First-principles data

| Formula | Space group | System | Method | Remark | Result |
|---|---|---|---|---|---|
| amorphous mixed oxide of indium, gallium and zinc in the atomic proportions 1:1:4 | - | O atom (bonded to 2 In and 2 Zn; 2.50 Å from the defect) at an O vacancy (charge 0; the missing O was bonded to 2 In and 2 Zn; nearest metals In at 1.5 Å, Zn at 1.8 Å, Zn at 2.2 Å, Ga at 3.0 Å and In at 3.1 Å) | r²SCAN | such values missed their lab check; a learned potential made the glass | C_Q(¹⁷O) -2.63 MHz; EFG tensor asymmetry 0.83 |
| wurtzite AlN | P63mc | Si on Al's site next to Zr on Al's site, charge 0, spin 1, about C1 symmetry, nucleus: Zr with 5 N at 2.12 to 2.67 Å, part of the defect and with the most spin | DD-PBE0 on HSE06 geometries | hardly checked against measurements for such a metal; much of the isotropic part may be the PAW potential's error; the isotropic part is numerically unsure by about 3 MHz; the orbital term is left out, and may be large; the isotropic part lacks core polarization | ⁹¹Zr isotropic hyperfine coupling constant 75.1 MHz |